Formula & Symmetry & Method & Remark & Enthalpy of formation [eV atom⁻¹] \\
\hline
Ba2CdSbO6 & No. 225 & WC & doubtful: it includes the strain energy of another functional's geometry & -1.94 \\
BaRh3Ga2 & P6/mmm & SevenNet-0 (machine-learned potential) & - & -0.66 \\
Cs2SiCl6 & No. 225 & r²SCAN & - & -1.79 \\
Ir2NiSi6 & P-3m1 & mBEEF & - & -0.41 \\
RbAgH2Br4 & No. 23 & PBEsol & - & -0.77 \\
TaRu5Si4 & No. 123 & RPA@r2SCAN & - & -0.55 \\
MgZr2Ga & P4/mmm & r²SCAN & - & -0.29 \\
Hf3TiP4 & P3m1 & LDA & - & -1.38 \\
ordered Ba0.875Sr0.125O & No. 187 & PBEsol+D3(BJ) & - & -2.88 \\
ordered Ta1.5Nb1.5Pt & No. 155 & HSE06 & doubtful: it includes the strain energy of another functional's geometry & -0.52 \\
MgLa2GaN & No. 123 & PBEsol+SOC & doubtful: it includes the strain energy of another functional's geometry & -0.78 \\
Ag2AlSn & No. 123 & r2SCAN+SOC & - & 0.14 \\